Computed values

[r2SCAN] Ga₂In₅Ag (Cmcm): 4d orbital population per Ag atom (occupied states) = 9.7, band center ε_4d − EF of occupied Ag states = -5.39 eV, 5s orbital population per In atom (occupied states) = 1.3, band center ε_5s − EF of occupied In states = -4.74 eV, 5p orbital population per In atom (occupied states) = 1.7, band center ε_5p − EF of occupied In states = -3.54 eV
[r2SCAN] La6GaSi2 (Immm): 4p orbital population per Ga atom (occupied states) = 2.2, band center ε_4p − EF of occupied Ga states = -1.17 eV, 3p orbital population per Si atom (occupied states) = 2.8, band center ε_3p − EF of occupied Si states = -2.16 eV
[r2SCAN+rVV10] La₄SrTe₅ (C2/m): 5d orbital population per La atom (occupied states) = 2.2, 4f orbital population per La atom (occupied states) = 0.2, band center ε_4f − EF of occupied La states = -2.08 eV, 5s orbital population per Te atom (occupied states) = 1.6, band center ε_5s − EF of occupied Te states = -12.21 eV, 5p orbital population per Te atom (occupied states) = 4.6
[r2SCAN] La2Pt3AgZn4 (P-4m2): 4d orbital population per Ag atom (occupied states) = 9.8, band center ε_4d − EF of occupied Ag states = -5.28 eV, 3d orbital population per Zn atom (occupied states) = 10, band center ε_3d − EF of occupied Zn states = -7.44 eV
[r2SCAN] Pd7Cu4Au (P-3m1): 4d orbital population per Pd atom (occupied states) = 9.4, band center ε_4d − EF of occupied Pd states = -2.33 eV, 3d orbital population per Cu atom (occupied states) = 9.8, band center ε_3d − EF of occupied Cu states = -1.98 eV, 5d orbital population per Au atom (occupied states) = 9.7, band center ε_5d − EF of occupied Au states = -4.12 eV
[r2SCAN] Ag₄Ba (Fmmm): 5p orbital population per Ba atom (occupied states) = 6.0, band center ε_5p − EF of occupied Ba states = -14.05 eV, 4d orbital population per Ag atom (occupied states) = 9.9, band center ε_4d − EF of occupied Ag states = -4.75 eV
[r2SCAN] Gd4Co3Ga16 (P4/mmm): 5d orbital population per Gd atom (occupied states) = 2.5, band center ε_5d − EF of occupied Gd states = -2.90 eV, 4f orbital population per Gd atom (occupied states) = 7.0, band center ε_4f − EF of occupied Gd states = -5.11 eV, 3d orbital population per Co atom (occupied states) = 8.0, band center ε_3d − EF of occupied Co states = -1.70 eV
[r2SCAN+U] Mg₃V₅O₁₆B₄ (P1): 3d orbital population per V atom (occupied states) = 3.2, mean energy of the filled vanadium 3d states measured from the valence band edge = -2.60 eV, 2p orbital population per B atom (occupied states) = 1.0, mean energy of the filled boron 2p states measured from the valence band edge = -7.17 eV, 2p orbital population per O atom (occupied states) = 5.1, mean energy of the filled oxygen 2p states measured from the valence band edge = -5.36 eV